| formula | space group | system | method | magnetic moment of Mg (at the transition state) [μB] | relaxation volume (at the transition state) [Å³] | shortest Mg-Al distance (at the transition state) [Å] | shortest Mg-Ta distance (at the transition state) [Å] |
|---|---|---|---|---|---|---|---|
| Ta2AlC | P63/mmc | Mg migration by the vacancy mechanism, on Al's site, paired with a vacancy of Al | DFT (r2SCAN) | 0 | 5.0 | 2.58 | 2.68 |